Calculated properties

[DFT-PBEsol] rhombohedral Fe1 Mn3 Sc2 (R-3m): lowest optical phonon frequency at Γ (imaginary shown as negative) = 140.4 cm⁻¹
[DFT-PBEsol] cubic Hf1 Ir1 Li1 Sn1 (F-43m): lowest optical phonon frequency at Γ (imaginary shown as negative) = 150.6 cm⁻¹, mean high-frequency relative permittivity = 16.11, isotropically averaged refractive index n(λ → ∞) = 4.013, extraordinary minus ordinary refractive index = 0.000
[PET-MAD-S 1.6+D3(BJ) (machine-learned potential)] Cd3Hg2Zn3S8 (P3m1), at 1.5 GPa: lowest optical phonon frequency at Γ (imaginary shown as negative) = 12.78 cm⁻¹
[DFT-PBEsol] orthorhombic Rh3 Ru5 (Amm2): lowest optical phonon frequency at Γ (imaginary shown as negative) = 129.7 cm⁻¹, dimensionless electron–phonon coupling λel-ph = 0.420, electronic mean free path ℓ at 300 K = 6.396 nm
[DFT (LDA)] V2Si (I4/mcm): lowest optical phonon frequency at Γ (imaginary shown as negative) = 150.3 cm⁻¹
[DFT (r2SCAN)] tetragonal Al2 Ga1 In1 N4 (P-42m), under biaxial strain of +0.8% in the (110) plane: lowest optical phonon frequency at Γ (imaginary shown as negative) = 157.6 cm⁻¹, isotropic average of the lattice thermal conductivity tensor at 300 K = 85.93 W/m-K, κph(300 K) perpendicular to the c axis = 93.01 W/m-K, κL along the c axis at 300 K = 71.78 W/m-K, mean κ_lat of the monoisotopic crystal at T = 300 K = 87.57 W/m-K
[hybrid DFT (HSE06)] tetragonal Co2 Fe1 Sn1 (P4/mmm): lowest optical phonon frequency at Γ (imaginary shown as negative) = 137.2 cm⁻¹
[DFT-PBEsol] orthorhombic Hg1 Mg1 Se2 (Pmc21), under biaxial strain of +1.2% in the (001) plane: lowest optical phonon frequency at Γ (imaginary shown as negative) = 21.10 cm⁻¹
[hybrid DFT (HSE06)] tetragonal Al1 Ga1 In2 S4 (I-42m): lowest optical phonon frequency at Γ (imaginary shown as negative) = -59.00 cm⁻¹
[PET-OMAD-S (machine-learned potential)] monoclinic In2 S1 Se1 (P2/m) (remark: doubtful: it relaxed to a cell whose proportions differ from the given one's by over 8%): lowest optical phonon frequency at Γ (imaginary shown as negative) = 34.78 cm⁻¹
[r2SCAN+D3(BJ)] CaB2O4 (Cccm): lowest optical phonon frequency at Γ (imaginary shown as negative) = 111.5 cm⁻¹, mean high-frequency relative permittivity = 2.842, isotropically averaged refractive index n(λ → ∞) = 1.686
[DFT (r2SCAN)] triclinic As1 Ga6 P3 Sb2 (P1): lowest optical phonon frequency at Γ (imaginary shown as negative) = 62.58 cm⁻¹
[vdW-DF-cx] 1T-TaSe2: lowest optical phonon frequency at Γ (imaginary shown as negative) = 155.0 cm⁻¹
[DFT-PBEsol] tetragonal Mg1 Zn6 Zr1 (P4/mmm): lowest optical phonon frequency at Γ (imaginary shown as negative) = 75.76 cm⁻¹
[DFT (r2SCAN)] NaCoO2 (P4/nmm) (remark: not the ground state; doubtful: two programs disagree under PBEsol): lowest optical phonon frequency at Γ (imaginary shown as negative) = 102.2 cm⁻¹
[PET-OMat-S (machine-learned potential)] rhombohedral K2 Li1 P1 (R3m) (remark: doubtful: it relaxed to a cell whose proportions differ from the given one's by over 8%): lowest optical phonon frequency at Γ (imaginary shown as negative) = 103.5 cm⁻¹
[DFT-PBEsol] rhombohedral Hg2 S5 Se1 Zn4 (R3m), under biaxial strain of +1% in the (0001) plane: lowest optical phonon frequency at Γ (imaginary shown as negative) = 21.91 cm⁻¹
[PET-OMat-S+D3(BJ) (machine-learned potential)] tetragonal As1 Bi1 Ca4 O1 (I4mm): lowest optical phonon frequency at Γ (imaginary shown as negative) = 75.55 cm⁻¹, isotropic average of the lattice thermal conductivity tensor at 300 K = 2.874 W/m-K, κph(300 K) perpendicular to the c axis = 3.270 W/m-K, κL along the c axis at 300 K = 2.082 W/m-K, mean κ_lat of the monoisotopic crystal at T = 300 K = 2.894 W/m-K
[hybrid DFT (HSE06)] cubic Nb1 Ta1 V1 W1 (F-43m): lowest optical phonon frequency at Γ (imaginary shown as negative) = 141.3 cm⁻¹
[hybrid DFT (HSE06)] tetragonal Ba1 Ga2 In2 (I4/mmm), P = 6 GPa: lowest optical phonon frequency at Γ (imaginary shown as negative) = 28.01 cm⁻¹
[DFT (r2SCAN)] NiPt5Cu4Ga2 (C2/m), at 12 GPa: lowest optical phonon frequency at Γ (imaginary shown as negative) = 29.20 cm⁻¹
[DFT-PBEsol] triclinic As1 Ga6 N2 P2 Sb1 (P1): lowest optical phonon frequency at Γ (imaginary shown as negative) = 67.68 cm⁻¹
[r2SCAN+D3(BJ)-ATM] tetragonal Ag1 In2 Li1 S4 (I-4), fixed LiAgGa2S4 cell: lowest optical phonon frequency at Γ (imaginary shown as negative) = 20.21 cm⁻¹, mean high-frequency relative permittivity = 5.631, isotropically averaged refractive index n(λ → ∞) = 2.373, extraordinary minus ordinary refractive index = -0.044
[DFT-PBEsol] rhombohedral Pb2 S3 Se1 Sn2 (R-3m), -4.5% uniaxial strain parallel to [0001]: lowest optical phonon frequency at Γ (imaginary shown as negative) = 35.72 cm⁻¹
[DFT-PBEsol] rhombohedral Ag1 F6 Sb1 (R-3), P = 12 GPa (remark: doubtful): lowest optical phonon frequency at Γ (imaginary shown as negative) = 65.57 cm⁻¹, mean high-frequency relative permittivity = 2.942, isotropically averaged refractive index n(λ → ∞) = 1.715
[DFT (r2SCAN)] trigonal In1 N3 Sc2 (P-3m1): lowest optical phonon frequency at Γ (imaginary shown as negative) = 124.3 cm⁻¹, isotropic average of the lattice thermal conductivity tensor at 300 K = 13.84 W/m-K, κph(300 K) perpendicular to the c axis = 15.27 W/m-K, κL along the c axis at 300 K = 10.99 W/m-K, mean κ_lat of the monoisotopic crystal at T = 300 K = 13.86 W/m-K
[hybrid DFT (HSE06)] alpha-VIr (Cmmm), +2.4% uniaxial strain along [010], other dimensions held: lowest optical phonon frequency at Γ (imaginary shown as negative) = 123.7 cm⁻¹
[MACE-MPA-0 (machine-learned potential)] tetragonal Mn1 Os1 Si4 (P4/mmm): lowest optical phonon frequency at Γ (imaginary shown as negative) = 86.55 cm⁻¹
[DFT-PBEsol] tetragonal Li2 Sc3 Zn1 (P4/mmm): lowest optical phonon frequency at Γ (imaginary shown as negative) = 91.26 cm⁻¹
[hybrid DFT (HSE06)] TiMoVCrC2 (P4mm): lowest optical phonon frequency at Γ (imaginary shown as negative) = 165.4 cm⁻¹
[HISS] L21 HfCo2Ga (remark: doubtful): lowest optical phonon frequency at Γ (imaginary shown as negative) = 167.3 cm⁻¹
[PET-OMat-S (machine-learned potential)] rutile-type RuO2: lowest optical phonon frequency at Γ (imaginary shown as negative) = 193.1 cm⁻¹